Calculated properties

Task: estimate the ωB97M-V//ωB97X-D3(BJ) result for the gas-phase dissociation InMe2Et⁻ → InMe2 + C2H5⁻ (remark: not checked against measurements).
Answer: E_diss at 0 K 2.97 eV

Q: What does ωB97M-V//ωB97X-D3(BJ) give for the gas-phase dissociation AlMeF2⁻ → AlMeF + F⁻ (remark: not checked against measurements)?
A: The E_diss at 0 K is 3.78 eV.

Q: What does ωB97M-V//ωB97X-D3(BJ) give for the gas-phase dissociation Si(CH2Ph)Cl3⁺ → SiCl3⁺ + CH2Ph (remark: not checked against measurements)?
A: The E_diss at 0 K is 2.68 eV.

Q: What does ωB97M-V//ωB97X-D3(BJ) give for the gas-phase dissociation 1-C6H12⁺ → nPr⁺ (rearranged) + allyl (parent molecule: 1-hexene, allyl: allyl radical) (remark: not checked against measurements)?
A: The E_diss at 0 K is 1.06 eV.

Q: What does ωB97M-V//ωB97X-D3(BJ) give for the gas-phase dissociation CHF=CH⁺ (rearranged) → CHF + CH⁺ (parent molecule: 2-fluorovinyl radical) (remark: not checked against measurements)?
A: The E_diss at 0 K is 8.45 eV.

Task: estimate the ωB97M-V//ωB97X-D3(BJ) result for Cl atom loss from gas-phase TiCl3(NCO)⁻ to give TiCl2(NCO)⁻ (remark: not checked against measurements; far from the other functionals).
Answer: E_diss at 0 K 4.59 eV

Task: estimate the ωB97M-V//ωB97X-D3(BJ) result for the reaction RuH(CO)3⁺(g) → RuH(CO)2(g) + CO⁺(g) (remark: not checked against measurements).
Answer: E_diss at 0 K 8.52 eV

Task: estimate the ωB97M-V//ωB97X-D3(BJ) result for the gas-phase dissociation CH3CF=CH2⁺ → CH2CFCH2 + H⁺ (parent molecule: 2-fluoropropene) (remark: not checked against measurements).
Answer: E_diss at 0 K 7.84 eV